Computed values

Calculations on a two-dimensional structure of SnPbO<sub>2</sub> (uniaxially strained by -1.5% along a shortest lattice vector) with revPBE (remark: doubtful) yield an ionization potential of 5.37 eV.